| Compound | Symmetry | Case | Functional | Remark | Result | lab value |
|---|---|---|---|---|---|---|
| wurtzite InAs | P63mc | - | LDA | doubtful | VRH shear modulus G 26.19 GPa; Young's modulus E in the Hill approximation 68.51 GPa; C11 96.41 GPa; C12 47.38 GPa; C13 32.69 GPa; C33 116.5 GPa | InAs (F-43m): shear modulus 28 GPa, Young's modulus 74 GPa |
| La2ScAlO6 | I4/m | +1.6% biaxial strain in the (001) plane | PBEsol | doubtful | hole eff. mass (directional harmonic avg.) 1.064 mₑ | - |
| orthorhombic CrB | - | uniaxial [010] strain of +1% | PBEsol | without LO-TO splitting | highest phonon wavenumber at q = 0 (without LO–TO splitting) 841 cm⁻¹ | - |
| TaMoIr3Co3 | Amm2, #38 | biaxial ε_∥ = +1.5%, (010) plane | PBE | - | DOS within ~0.2 eV of E_F 0.747 states/eV per atom | - |
| Zr2VRu3Si3 | Amm2, #38 | biaxial ε_∥ = +1.2%, (001) plane | PBE | - | calculated bandgap energy 0.00 eV | - |
| Ru3Co2Al5 | P2/m | - | revPBE | - | calculated bandgap energy 0.00 eV | - |
| Sc4O4TeSe | Cmmm, #65 | - | r2SCAN | doubtful | CBM effective mass 2.11 mₑ | - |
| LuSc3AlN5 | R3m, #160 | - | MACE-MPA-0 (machine-learned potential) | - | C44 140.4 GPa; ν (Hill average) 0.213; polycrystalline longitudinal sound velocity 8.151 km/s; transverse elastic wave velocity in the polycrystal 4.919 km/s; Debye temperature derived from elastic moduli 722.3 K | - |
| HfGeTi2O8 | Pmm2, #25 | - | r2SCAN+rVV10 | - | calculated bandgap energy 2.82 eV | - |
| Sr2HfRuO6 | P4/mmm | - | PBEsol | doubtful | V/N 12.9 Å³/atom | - |
| Zn2SnSiO6 | R3 | - | PBEsol | - | CBM effective mass 0.25 mₑ | - |
| CrCo2Al | Fm-3m | +2.4% biaxial strain in the (001) plane | PET-OMat-S (machine-learned potential) | - | strain energy per atom 10.32 meV per atom; ⟨σ_∥⟩ (tension positive) 6.049 GPa | - |
| WSO6 | P4/mmm, #123 | - | PET-OMat-S (machine-learned potential) | - | VRH shear modulus G 113.0 GPa; Young's modulus E in the Hill approximation 272.3 GPa; C11 444.0 GPa; C12 25.24 GPa; C13 -0.82 GPa; C33 448.0 GPa | - |
| BaSrTi2O6 | Cm, #8 | biaxial ε_∥ = -3%, (001) plane | PBE | doubtful | hole eff. mass (directional harmonic avg.) 1.450 mₑ | - |
| SnSi4C5 | R3m, #160 | biaxial ε_∥ = -1%, (0001) plane | GFN1-xTB (tight binding) | - | CBM effective mass 0.67 mₑ | - |
| wurtzite GaN | P6_3mc, #186 | - | PBEsol | - | incompressibility 189 GPa | bulk modulus 180 GPa |